DFT results

1. amorphous hafnium titanium zirconium oxide (Hf0.79Ti0.12Zr0.09O2): r2SCAN+rVV10 (remark: a learned potential made the glass; this method failed its lab check; its conductivities tend to be low) Allen-Feldman thermal conductivity (100 K) 0.426 W/(m K), Allen-Feldman thermal conductivity (150 K) 0.603 W/(m K), Allen-Feldman thermal conductivity (200 K) 0.739 W/(m K), Allen-Feldman thermal conductivity (250 K) 0.839 W/(m K), Allen-Feldman thermal conductivity (400 K) 1.00 W/(m K), Allen-Feldman thermal conductivity (500 K) 1.05 W/(m K)
2. amorphous Zr92La8 oxynitride with 12% N: r2SCAN+rVV10 (remark: a learned potential made the glass; this method failed its lab check; its conductivities tend to be low) Allen-Feldman thermal conductivity (100 K) 0.483 W/(m K), Allen-Feldman thermal conductivity (150 K) 0.687 W/(m K), Allen-Feldman thermal conductivity (200 K) 0.831 W/(m K), Allen-Feldman thermal conductivity (250 K) 0.930 W/(m K), Allen-Feldman thermal conductivity (400 K) 1.08 W/(m K), Allen-Feldman thermal conductivity (500 K) 1.13 W/(m K)
3. a-AlSiSrOx (Al:Si:Sr = 59:33:8): r2SCAN+rVV10 (remark: a learned potential made the glass; this method failed its lab check; its conductivities tend to be low) Allen-Feldman thermal conductivity (100 K) 0.467 W/(m K), Allen-Feldman thermal conductivity (150 K) 0.691 W/(m K), Allen-Feldman thermal conductivity (200 K) 0.857 W/(m K), Allen-Feldman thermal conductivity (250 K) 0.977 W/(m K), Allen-Feldman thermal conductivity (400 K) 1.18 W/(m K), Allen-Feldman thermal conductivity (500 K) 1.25 W/(m K)
4. a-YSiBAlOx (Y:Si:B:Al = 35:30:27:8): r2SCAN+rVV10 (remark: a learned potential made the glass; this method failed its lab check; its conductivities tend to be low) Allen-Feldman thermal conductivity (600 K) 0.866 W/(m K)
5. a-GaMgOx (Ga:Mg = 91:9): r2SCAN+rVV10 (remark: a learned potential made the glass; this method failed its lab check; its conductivities tend to be low) Allen-Feldman thermal conductivity (600 K) 1.04 W/(m K)
6. amorphous indium tin oxide (In0.59Sn0.41O1.705): r2SCAN+rVV10 (remark: a learned potential made the glass; this method failed its lab check; its conductivities tend to be low) Allen-Feldman thermal conductivity (600 K) 0.903 W/(m K)
7. a-Ge–S (45 at.% Ge and 55 at.% S): r2SCAN+rVV10 (remark: a learned potential made the glass; this method failed its lab check; its conductivities tend to be low) Allen-Feldman thermal conductivity (600 K) 0.259 W/(m K)
8. a-Si-Ca-O-N (cation ratio Si:Ca = 92:8, N/(N+O) = 0.28): r2SCAN+rVV10 (remark: a learned potential made the glass; this method failed its lab check; its conductivities tend to be low) Allen-Feldman thermal conductivity (100 K) 0.432 W/(m K), Allen-Feldman thermal conductivity (150 K) 0.629 W/(m K), Allen-Feldman thermal conductivity (200 K) 0.772 W/(m K), Allen-Feldman thermal conductivity (250 K) 0.876 W/(m K), Allen-Feldman thermal conductivity (400 K) 1.06 W/(m K), Allen-Feldman thermal conductivity (500 K) 1.13 W/(m K)
9. a-Ge–As–Sb–Te (8 at.% Ge, 39 at.% As, 16 at.% Sb and 37 at.% Te): r2SCAN+rVV10 (remark: a learned potential made the glass; this method failed its lab check; its conductivities tend to be low) Allen-Feldman thermal conductivity (100 K) 0.140 W/(m K), Allen-Feldman thermal conductivity (150 K) 0.145 W/(m K), Allen-Feldman thermal conductivity (200 K) 0.148 W/(m K), Allen-Feldman thermal conductivity (250 K) 0.149 W/(m K), Allen-Feldman thermal conductivity (400 K) 0.150 W/(m K), Allen-Feldman thermal conductivity (500 K) 0.150 W/(m K)
10. a-AlTiZrHfOx (Al:Ti:Zr:Hf = 29:27:25:19): r2SCAN+rVV10 (remark: a learned potential made the glass; this method failed its lab check; its conductivities tend to be low) Allen-Feldman thermal conductivity (600 K) 1.23 W/(m K)
11. a-PbTaOx (Pb:Ta = 50:50): r2SCAN+rVV10 (remark: a learned potential made the glass; this method failed its lab check; its conductivities tend to be low) Allen-Feldman thermal conductivity (600 K) 0.507 W/(m K)
12. a-Sb–Te–Se (40 at.% Sb, 28 at.% Te and 32 at.% Se): r2SCAN+rVV10 (remark: a learned potential made the glass; this method failed its lab check; its conductivities tend to be low) Allen-Feldman thermal conductivity (100 K) 0.153 W/(m K), Allen-Feldman thermal conductivity (150 K) 0.161 W/(m K), Allen-Feldman thermal conductivity (200 K) 0.164 W/(m K), Allen-Feldman thermal conductivity (250 K) 0.166 W/(m K), Allen-Feldman thermal conductivity (400 K) 0.168 W/(m K), Allen-Feldman thermal conductivity (500 K) 0.168 W/(m K)
13. a-TiHfTaOx (Ti:Hf:Ta = 49:28:23): r2SCAN+rVV10 (remark: a learned potential made the glass; this method failed its lab check; its conductivities tend to be low) Allen-Feldman thermal conductivity (100 K) 0.391 W/(m K), Allen-Feldman thermal conductivity (150 K) 0.560 W/(m K), Allen-Feldman thermal conductivity (200 K) 0.691 W/(m K), Allen-Feldman thermal conductivity (250 K) 0.788 W/(m K), Allen-Feldman thermal conductivity (400 K) 0.952 W/(m K), Allen-Feldman thermal conductivity (500 K) 1.01 W/(m K)
14. a-ZnGeWOx (Zn:Ge:W = 50:30:20): r2SCAN+rVV10 (remark: a learned potential made the glass; this method failed its lab check; its conductivities tend to be low) Allen-Feldman thermal conductivity (600 K) 0.686 W/(m K)
15. a-ZrLaHfOx (Zr:La:Hf = 54:31:15): r2SCAN+rVV10 (remark: a learned potential made the glass; this method failed its lab check; its conductivities tend to be low) Allen-Feldman thermal conductivity (100 K) 0.436 W/(m K), Allen-Feldman thermal conductivity (150 K) 0.600 W/(m K), Allen-Feldman thermal conductivity (200 K) 0.717 W/(m K), Allen-Feldman thermal conductivity (250 K) 0.797 W/(m K), Allen-Feldman thermal conductivity (400 K) 0.919 W/(m K), Allen-Feldman thermal conductivity (500 K) 0.955 W/(m K)
16. amorphous Sb32Te68: r2SCAN+rVV10 (remark: a learned potential made the glass; this method failed its lab check; its conductivities tend to be low) Allen-Feldman thermal conductivity (600 K) 0.174 W/(m K)
17. a-Ge–Te–S (40 at.% Ge, 37 at.% Te and 23 at.% S): r2SCAN+rVV10 (remark: a learned potential made the glass; this method failed its lab check; its conductivities tend to be low) Allen-Feldman thermal conductivity (100 K) 0.144 W/(m K), Allen-Feldman thermal conductivity (150 K) 0.152 W/(m K), Allen-Feldman thermal conductivity (200 K) 0.155 W/(m K), Allen-Feldman thermal conductivity (250 K) 0.157 W/(m K), Allen-Feldman thermal conductivity (400 K) 0.159 W/(m K), Allen-Feldman thermal conductivity (500 K) 0.159 W/(m K)
18. amorphous As13Sb10Te53Se24: r2SCAN+rVV10 (remark: a learned potential made the glass; this method failed its lab check; its conductivities tend to be low) Allen-Feldman thermal conductivity (100 K) 0.134 W/(m K), Allen-Feldman thermal conductivity (150 K) 0.139 W/(m K), Allen-Feldman thermal conductivity (200 K) 0.140 W/(m K), Allen-Feldman thermal conductivity (250 K) 0.141 W/(m K), Allen-Feldman thermal conductivity (400 K) 0.142 W/(m K), Allen-Feldman thermal conductivity (500 K) 0.143 W/(m K)
19. a-ZnSiWSnOx (Zn:Si:W:Sn = 35:30:20:15): r2SCAN+rVV10 (remark: a learned potential made the glass; this method failed its lab check; its conductivities tend to be low) Allen-Feldman thermal conductivity (600 K) 0.617 W/(m K)
20. a-Si-Y-O-N (cation ratio Si:Y = 90:10, N/(N+O) = 0.48): r2SCAN+rVV10 (remark: a learned potential made the glass; this method failed its lab check; its conductivities tend to be low) Allen-Feldman thermal conductivity (600 K) 1.28 W/(m K)
21. a-Si-La-Al-O-N (cation ratio Si:La:Al = 65:30:5, N/(N+O) = 0.19): r2SCAN+rVV10 (remark: a learned potential made the glass; this method failed its lab check; its conductivities tend to be low) Allen-Feldman thermal conductivity (100 K) 0.358 W/(m K), Allen-Feldman thermal conductivity (150 K) 0.497 W/(m K), Allen-Feldman thermal conductivity (200 K) 0.597 W/(m K), Allen-Feldman thermal conductivity (250 K) 0.670 W/(m K), Allen-Feldman thermal conductivity (400 K) 0.798 W/(m K), Allen-Feldman thermal conductivity (500 K) 0.843 W/(m K)
22. a-LaTaZrTeOx (La:Ta:Zr:Te = 59:31:5:5): r2SCAN+rVV10 (remark: a learned potential made the glass; this method failed its lab check; its conductivities tend to be low) Allen-Feldman thermal conductivity (600 K) 0.781 W/(m K)
23. a-LaTiOx (La:Ti = 54:46): r2SCAN+rVV10 (remark: a learned potential made the glass; this method failed its lab check; its conductivities tend to be low) Allen-Feldman thermal conductivity (100 K) 0.398 W/(m K), Allen-Feldman thermal conductivity (150 K) 0.546 W/(m K), Allen-Feldman thermal conductivity (200 K) 0.655 W/(m K), Allen-Feldman thermal conductivity (250 K) 0.733 W/(m K), Allen-Feldman thermal conductivity (400 K) 0.856 W/(m K), Allen-Feldman thermal conductivity (500 K) 0.894 W/(m K)
24. amorphous tin hafnium oxide (Hf/(Sn+Hf) = 0.26): r2SCAN+rVV10 (remark: a learned potential made the glass; this method failed its lab check; its conductivities tend to be low) Allen-Feldman thermal conductivity (100 K) 0.410 W/(m K), Allen-Feldman thermal conductivity (150 K) 0.557 W/(m K), Allen-Feldman thermal conductivity (200 K) 0.666 W/(m K), Allen-Feldman thermal conductivity (250 K) 0.744 W/(m K), Allen-Feldman thermal conductivity (400 K) 0.870 W/(m K), Allen-Feldman thermal conductivity (500 K) 0.908 W/(m K)
25. a-Si-Ca-O-N (cation ratio Si:Ca = 86:14, N/(N+O) = 0.25): r2SCAN+rVV10 (remark: a learned potential made the glass; this method failed its lab check; its conductivities tend to be low) Allen-Feldman thermal conductivity (100 K) 0.419 W/(m K), Allen-Feldman thermal conductivity (150 K) 0.606 W/(m K), Allen-Feldman thermal conductivity (200 K) 0.739 W/(m K), Allen-Feldman thermal conductivity (250 K) 0.836 W/(m K), Allen-Feldman thermal conductivity (400 K) 1.01 W/(m K), Allen-Feldman thermal conductivity (500 K) 1.07 W/(m K)
26. a-Si-Mg-O-N (cation ratio Si:Mg = 73:27, N/(N+O) = 0.69): r2SCAN+rVV10 (remark: a learned potential made the glass; this method failed its lab check; its conductivities tend to be low) Allen-Feldman thermal conductivity (600 K) 1.57 W/(m K)
27. a-Sb–Te (29 at.% Sb and 71 at.% Te): r2SCAN+rVV10 (remark: a learned potential made the glass; this method failed its lab check; its conductivities tend to be low) Allen-Feldman thermal conductivity (100 K) 0.146 W/(m K), Allen-Feldman thermal conductivity (150 K) 0.152 W/(m K), Allen-Feldman thermal conductivity (200 K) 0.154 W/(m K), Allen-Feldman thermal conductivity (250 K) 0.156 W/(m K), Allen-Feldman thermal conductivity (400 K) 0.157 W/(m K), Allen-Feldman thermal conductivity (500 K) 0.157 W/(m K)
28. a-ZrLaOx (Zr:La = 90:10): r2SCAN+rVV10 (remark: a learned potential made the glass; this method failed its lab check; its conductivities tend to be low) Allen-Feldman thermal conductivity (600 K) 1.17 W/(m K)
29. amorphous As37Ge31S32: r2SCAN+rVV10 (remark: a learned potential made the glass; this method failed its lab check; its conductivities tend to be low) Allen-Feldman thermal conductivity (100 K) 0.180 W/(m K), Allen-Feldman thermal conductivity (150 K) 0.196 W/(m K), Allen-Feldman thermal conductivity (200 K) 0.204 W/(m K), Allen-Feldman thermal conductivity (250 K) 0.208 W/(m K), Allen-Feldman thermal conductivity (400 K) 0.212 W/(m K), Allen-Feldman thermal conductivity (500 K) 0.213 W/(m K)
30. a-Hf-Lu-Si-O-N (cation ratio Hf:Lu:Si = 85:9:6, N/(N+O) = 0.5): r2SCAN+rVV10 (remark: a learned potential made the glass; this method failed its lab check; its conductivities tend to be low) Allen-Feldman thermal conductivity (100 K) 0.391 W/(m K), Allen-Feldman thermal conductivity (150 K) 0.523 W/(m K), Allen-Feldman thermal conductivity (200 K) 0.627 W/(m K), Allen-Feldman thermal conductivity (250 K) 0.705 W/(m K), Allen-Feldman thermal conductivity (400 K) 0.834 W/(m K), Allen-Feldman thermal conductivity (500 K) 0.875 W/(m K)
31. a-SrTaZrOx (Sr:Ta:Zr = 39:31:30): r2SCAN+rVV10 (remark: a learned potential made the glass; this method failed its lab check; its conductivities tend to be low) Allen-Feldman thermal conductivity (600 K) 0.757 W/(m K)
32. amorphous indium gallium zinc oxide (In0.46Ga0.27Zn0.27O1.365): r2SCAN+rVV10 (remark: a learned potential made the glass; this method failed its lab check; its conductivities tend to be low) Allen-Feldman thermal conductivity (600 K) 0.890 W/(m K)